DFT results

[PBEsol ΔSCF on r2SCAN+rVV10 geometries] a-SiO2 (4.1 F/nm²), N atom (bonded to 2 C and Hf; one of 3 alike) of intact adsorbed Hf(NEtMe)4, adsorbed at a surface density of 0.69 × 10¹⁴ per cm² (remark: its lab check passed, but had no case like this; one small patch, and a learned potential made the glass; the surface is metastable, as it has a lower form): N 1s binding energy (referenced to the vacuum level of the adsorbate-free surface, calibrated to one measured line) = 403.51 eV
[PBEsol ΔSCF on r2SCAN+rVV10 geometries] HfO2(-111) (monoclinic, hydroxylated, 2.3 terminal OH nm⁻² + 2.3 bridging OH nm⁻²), N atom (in C4H13N2OSn; bonded to 2 C and Sn, and to Hf of the surface) of the adsorbed product of the step O-Sn(NMe2)3* + H2O → O-Sn(NMe2)2(OH)* + HNMe2 (earlier: Sn(NMe2)4 binds at O-H and loses NMe2 as HNMe2), adsorbed at a surface density of 0.76 × 10¹⁴ per cm² (remark: its lab check passed, but had no case like this; the product may have lower forms): N 1s binding energy (referenced to the vacuum level of the adsorbate-free surface, calibrated to one measured line) = 403.61 eV